Q: What does r²SCAN give for In₂CuNiCo₂Sc₂ [P-4m2]?
A: The elastic shear modulus is 67 GPa and the elastic modulus is 168 GPa.